First-principles data

Crystal; System; Theory; Remark; Reaction energy from separated reactants to separated products [eV]
near-interface Si dangling bond with two Si and one Ge back-bonds at SiO2 on Si-strained Si0.5Ge0.5(001); 0.8 Å into the Si0.5Ge0.5 from interface 2, total charge 0, reaction: Si• + HF → Si-F + H; LC-ωPBE; "one path at one site in one model; the bonds that change differ from those named; not checked against measurements"; 0.26
interface between SiO2 and Si(110); Si dangling bond (backed by three Si, a centre of the Pb family) near the interface, 0.9 Å into the Si from interface 1, total charge 0, reaction: Si• + HCl → Si-Cl + H; r²SCAN+rVV10; "one path at one site in one model; not checked against measurements"; 0.50